compound	symmetry	case	theory	remark	result
gas-phase reaction Ru(C2H5)Cp(CO)2 + Si(NH2)4 → Ru(NH2)Cp(CO)2 + Si(NH2)3(CH2CH3)	-	second reactant: a molecular model of an amino group; surface modeled: silicon nitride	ωB97X-D3(BJ)	-	Ru-N distance (new bond, first product) 2.08 angstrom; Mayer bond index for the Ru-N bond formed in the first product 0.93; Hirshfeld charge of Ru in the first product 0.37 e; length of the newly formed Si–C bond in the second product 1.87 angstrom; Mayer bond order (MBO) of the newly formed Si–C bond in the second product 1.07; Hirshfeld charge of the silicon atom in the second product 0.44 e
CHC on Ru(10-15)	-	periodic surface cell of 1.35 square nanometres	rev-vdW-DF2	-	work function at an adsorbate density of 5.9 nm⁻² 4.31 eV; layer-averaged Bader charge of the adsorbates at a surface density of 5.9 nm⁻² -0.67 e; work function at an adsorbate density of 7.4 nm⁻² 4.08 eV; layer-averaged Bader charge of the adsorbates at a surface density of 7.4 nm⁻² -0.65 e; work function at an adsorbate density of 8.1 nm⁻² 3.93 eV; layer-averaged Bader charge of the adsorbates at a surface density of 8.1 nm⁻² -0.62 e
Si(111), with one H on each top Si atom	-	etch step (*Si)3SiH + MeOH(g) → (*Si)3Si(OCH3) + H2(g) (MeOH replacing H), 1.15 nm² cell	RPBE//r2SCAN+rVV10	not checked against measurements	adsorption energy before reaction (negative if bound) 0.15 eV; overall reaction energy, separated reactants to separated products -0.30 eV; ΔE from separated reactants to adsorbed products, prior to desorption -0.28 eV; energy change on desorption of the gaseous product -0.01 eV
gas-phase dissociation AlCl(NMe3) → Al(NMe3) + Cl	-	-	CCSD(T)//ωB97X-D3(BJ)	not checked against measurements	bond dissociation energy (BDE) at 0 K 5.17 eV
a 5-layer stack of WSe2 in AbA BcB CbC BcB CaC stacking	-	sites lettered from the bottom, anions in capitals	HSE06 on r2SCAN+rVV10 geometries	not checked against measurements	average electrostatic potential at the atoms of layer 2 relative to those of layer 1 (layers numbered from the bottom) -36.4 mV; average electrostatic potential at the atoms of layer 3 relative to those of layer 2 (layers numbered from the bottom) -0.5 mV; average electrostatic potential at the atoms of layer 4 relative to those of layer 3 (layers numbered from the bottom) -0.6 mV; average electrostatic potential at the atoms of layer 5 relative to those of layer 4 (layers numbered from the bottom) -51.2 mV
gaseous HfH2F	-	name: fluorodihydridohafnium	B2GP-PLYP-D3(BJ)//ωB97X-D3(BJ)	not checked against measurements; a structure keeps a stray imaginary mode	vertical ionisation energy (VIE) 7.97 eV; adiabatic ionization energy 7.44 eV; VEA 0.59 eV; adiabatic electron affinity (EA_a) 0.62 eV
single gas-phase pair of neutral Zr and Pd atoms	-	lowest-lying state found, measured from the free-atom dissociation limit	scalar-relativistic LDA	not checked against measurements	interatomic potential energy U(r) at r = 2.2 Å -4.577 eV
a-InGaZnO4 (cooling rate 3 K/ps)	-	96 O atoms, pristine, quenched model 3	r2SCAN with semicore states	such values missed their lab check; a learned potential made the glass	¹⁷O C_Q magnitude averaged over all sites 3.66 MHz; average absolute ¹⁷O NQCC (C_Q) across the 44 sites bonded to 3 metal cations 4.64 MHz; average absolute ¹⁷O NQCC (C_Q) across the 52 sites bonded to 4 metal cations 2.83 MHz
pseudomorphic zinc on molybdenum (110)	-	2 ML film	r2SCAN+rVV10	-	Φ 4.55 eV; minimum interatomic distance between the first monolayer and substrate Mo 2.68 angstrom; Bader atomic charge averaged over the first layer -0.08 e; magnitude of the Hirshfeld spin moment per top-layer atom 0.00 Bohr magnetons
RhAl	Pm-3m, cubic	O atoms randomly occupying interstitial sites, defect-to-lattice-site ratio 11.8:100	GGA-PBEsol	not fully relaxed	typical spacing from one oxygen atom to the closest other oxygen atom 2.62 angstrom; typical nearest-neighbor distance from O to Al 1.80 angstrom; typical nearest-neighbor distance from O to Rh 2.08 angstrom; typical spacing from one aluminum atom to the closest other aluminum atom 2.91 angstrom; typical nearest-neighbor distance from Al to Rh 2.47 angstrom; typical spacing from one rhodium atom to the closest other rhodium atom 2.84 angstrom
gaseous methoxo(methyl)bis(methylcyclopentadienyl)hafnium (Hf(MeCp)2Me(OMe))	-	C atom (bonded to H, 2 C and Hf; C-C 1.41 to 1.42 Å, C-Hf 2.53 Å; one of 4 alike), isolated molecule	HSE06 ΔSCF on r2SCAN+rVV10 geometries	its lab check passed, but lacked some of these elements	C 1s core ionization energy (vacuum-level reference, calibrated using one measured peak) 289.88 eV; C 1s binding energy shift relative to C bonded to 4 H in gas-phase CH4 -0.96 eV
amorphous indium-gallium oxide (2:1 In:Ga)	-	O atom (bonded to 4 In; 3.17 Å from the defect) at an O vacancy (charge +2; the missing O was bonded to 3 In and 1 Ga; nearest metals In at 2.1 Å, Ga at 2.1 Å, In at 2.4 Å, In at 2.7 Å and Ga at 3.1 Å)	LAK on r2SCAN geometries	such values missed their lab check; a learned potential made the glass	C_Q (e²qQ/h) of ¹⁷O 1.97 MHz